Calculated properties

orthorhombic Ba3Mg4Ag4 in Immm, neutral barium vacancy defect by r2SCAN meta-GGA → change in net spin moment caused by a single vacancy 0.00 Bohr magnetons
rhombohedral Hf6ON in R-3, neutral nitrogen vacancy defect by r2SCAN meta-GGA → change in net spin moment caused by a single vacancy 0.00 Bohr magnetons
orthorhombic In5As3Se3 in Pmm2, neutral indium vacancy defect by r2SCAN+rVV10 (remark: unsure) → change in net spin moment caused by a single vacancy 0.00 Bohr magnetons
tetragonal Ag2ZnSiTe4 in I-4, neutral zinc vacancy defect by r2SCAN meta-GGA → change in net spin moment caused by a single vacancy 0.00 Bohr magnetons
double perovskite La2MgGeO6, neutral magnesium vacancy defect by r2SCAN meta-GGA → change in net spin moment caused by a single vacancy 0.00 Bohr magnetons
BaCd2O3 in Pmmn, neutral O vacancy by r2SCAN meta-GGA → change in net spin moment caused by a single vacancy 0.00 Bohr magnetons
tetragonal LaThPd6 in P4/mmm, neutral palladium vacancy defect by r2SCAN meta-GGA → change in net spin moment caused by a single vacancy 0.00 Bohr magnetons
tetragonal HgBeTe2 in I-42d, neutral mercury vacancy defect by r2SCAN+rVV10 → change in net spin moment caused by a single vacancy 0.00 Bohr magnetons
Sr3Pb2MgO8 in Pm, neutral Pb vacancy by r2SCAN meta-GGA → change in net spin moment caused by a single vacancy 0.00 Bohr magnetons
Cu2B2SeS3 in C2, neutral Cu vacancy by r2SCAN meta-GGA → change in net spin moment caused by a single vacancy 0.00 Bohr magnetons
orthorhombic ordered PbZr0.4Ti0.6O3 in Pmm2, neutral lead vacancy defect by r2SCAN meta-GGA → change in net spin moment caused by a single vacancy 0.00 Bohr magnetons
monoclinic La4B6O15 in C2/c, neutral oxygen vacancy defect by r2SCAN meta-GGA → change in net spin moment caused by a single vacancy 0.00 Bohr magnetons
orthorhombic ZrPdAl in Amm2, neutral aluminum vacancy defect by DFT (PBEsol) → change in net spin moment caused by a single vacancy 0.31 Bohr magnetons
orthorhombic Ca2Ag5Zn5 in Cmmm, neutral zinc vacancy defect by r2SCAN+rVV10 → change in net spin moment caused by a single vacancy 0.00 Bohr magnetons
Cd3ZnTe4 in P-43m, neutral Cd vacancy by r2SCAN+rVV10 → change in net spin moment caused by a single vacancy 0.00 Bohr magnetons
monoclinic KAuI4 in P2_1/c, neutral iodine vacancy defect by r2SCAN+rVV10 → change in net spin moment caused by a single vacancy 1 Bohr magnetons
monoclinic Li2Ni3AlO6 in C2, neutral nickel vacancy defect by r2SCAN+U → change in net spin moment caused by a single vacancy 0.00 Bohr magnetons
BiCuOTe in P4/nmm, neutral Cu vacancy by r2SCAN meta-GGA → change in net spin moment caused by a single vacancy 0.00 Bohr magnetons
InWO4 in Cmmm, neutral O vacancy by r2SCAN meta-GGA → change in net spin moment caused by a single vacancy 0.00 Bohr magnetons
ZnFeRhO4 in Imma, neutral O vacancy by r2SCAN+U → change in net spin moment caused by a single vacancy 0.00 Bohr magnetons
spinel Cu2GeO4 in I4_1/amd, neutral oxygen vacancy defect by r2SCAN meta-GGA → change in net spin moment caused by a single vacancy 0.00 Bohr magnetons
rhombohedral NaPt4S8 in R-3m, neutral platinum vacancy defect by r2SCAN meta-GGA → change in net spin moment caused by a single vacancy 0.00 Bohr magnetons
tetragonal CaY2Ge4O12 in P4/nbm, neutral oxygen vacancy defect by HSE06 hybrid DFT → change in net spin moment caused by a single vacancy 0.00 Bohr magnetons
orthorhombic Li2NiSiO4 in Pmn2_1, neutral oxygen vacancy defect by r2SCAN meta-GGA → change in net spin moment caused by a single vacancy 0.00 Bohr magnetons
orthorhombic LiNdTi2O6 in Pmc2_1, neutral oxygen vacancy defect by r2SCAN meta-GGA (remark: 4f moments left out) → change in net spin moment caused by a single vacancy 0.00 Bohr magnetons
orthorhombic K2Ag2GeSe4 in Fddd, neutral silver vacancy defect by r2SCAN meta-GGA → change in net spin moment caused by a single vacancy 0.86 Bohr magnetons
orthorhombic ScTi2N3 in Immm, neutral nitrogen vacancy defect by r2SCAN meta-GGA → change in net spin moment caused by a single vacancy 0.00 Bohr magnetons
monoclinic GaRuO4 in P2/c, neutral oxygen vacancy defect by r2SCAN meta-GGA → change in net spin moment caused by a single vacancy 0.00 Bohr magnetons
Al2Ge2O7 in C2/c, neutral O vacancy by r2SCAN meta-GGA → change in net spin moment caused by a single vacancy 0.00 Bohr magnetons
monoclinic Na3CaMnN3 in C2/m, neutral nitrogen vacancy defect by r2SCAN meta-GGA → change in net spin moment caused by a single vacancy 2.17 Bohr magnetons
orthorhombic La4PtSe3 in Cmmm, neutral platinum vacancy defect by r2SCAN+rVV10 → change in net spin moment caused by a single vacancy 0.00 Bohr magnetons
tetragonal Tl4HgI6 in P4/mnc, neutral iodine vacancy defect by r2SCAN+rVV10 → change in net spin moment caused by a single vacancy 1 Bohr magnetons